Computed values

compound  method  remark  result
diffusion of Ag atoms along a Σ9 (221)/[11̄0] symmetric tilt grain boundary in FCC Ag  DFT (PBEsol)  the same calculation in r2SCAN missed its lab check; may depend on the cell's width  activation energy in the easiest direction minus the bulk value -0.92 eV
O diffusion along the Σ3 (110) twist grain boundary in bcc Mo  RPBE  the same calculation in r2SCAN missed its lab check; the saddle lies below the minimum in this method, so it's no true barrier  activation energy in the easiest direction minus the bulk value 0.90 eV; effective boundary activation energy with segregation, Qgb + E_seg, minus the bulk activation energy (lowest-Q direction) -0.47 eV
Ti self-diffusion along the (11-21)[1-100] symmetric tilt grain boundary in hcp Ti  RPBE  the same calculation in r2SCAN missed its lab check; not relaxed in its magnetic state; may depend on the cell's width  activation energy in the easiest direction minus the bulk value -0.99 eV